Simulation summary

According to r2SCAN+rVV10, struvite-type TlMgAsO$_4$·6H$_2$O has a magnetic moment of 0.00 μB/atom.

According to r2SCAN+rVV10, SnPtS [#198] has a magnetic moment of 0.00 μB/atom.

At the r2SCANh level, In$_2$GeSe [#122] shows a magnetic moment of 0.00 μB/atom.

At the r2SCANh level, BiTa3O9 [P21/m] shows a magnetic moment of 0.00 μB/atom.

According to r²SCAN, Ni$_3$TeO$_6$ [#146] (remark: the magnetic order is undecided) has a magnetic moment of 0.00 μB/atom.

At the r²SCAN level, W$_2$CuErO$_8$ [#13] (remark: 4f moments left out) shows a magnetic moment of 0.00 μB/atom.

According to r²SCAN, Pd$_5$Fe [#65] has a magnetic moment of 0.88 μB/atom.

At the HSE level, ZrCuSiAs-type ZnLaAsO [#129] shows a magnetic moment of 0.00 μB/atom.